Crystal; Symmetry; Functional; Remark; Result
SnWS4; Imma; MACE-MPA-0 (machine-learned potential); -; average volume per atom 22.2 Å^3/atom
La2RuAlO6; I4/m; BLYP; doubtful: it includes the strain energy of another functional's geometry; E_form -2.82 eV per atom